[DD-r2SCAN] 2H-WSe2 in P63/mmc, H at an interstitial site, total magnetization (μB): 0 for q = +1, 1 for q = 0: configuration coordinate displacement ΔQ for the +1/0 transition = 3.58 amu^½ Å, largest atomic displacement between the +1 and 0 charge states = 0.18 angstrom